Compound	Space group	Method	ΘD (elastic) [K]
orthorhombic Ni4Mn3Cu	Fmm2, No. 42	PET-OMat-S (machine-learned potential)	394.8